DFT results

According to RPBE//rev-vdW-DF2, an adlayer of tmeda on Si-terminated NiSi2(111) (1.54 nm² cell, tmeda: tetramethylethylenediamine) (remark: not checked against measurements) has an average adsorption energy per adsorbate at a coverage of 0.7 nm⁻² (negative if bound) of 0.10 eV, an average adsorption energy per adsorbate at a coverage of 1.3 nm⁻² (negative if bound) of 0.32 eV and an average adsorption energy per adsorbate at a coverage of 2.6 nm⁻² (negative if bound) of 0.18 eV.
According to CCSD(T)//ωB97X-D3(BJ), gaseous SeCl4 (name: selenium tetrachloride) (remark: not checked against measurements) has a vertical ionization energy of 10.36 eV, an adiabatic IP (cation fragments into a weakly bound complex) of 9.67 eV, a vertical electron affinity of 1.93 eV and a vertical detachment energy (VDE) of the anion of 4.61 eV.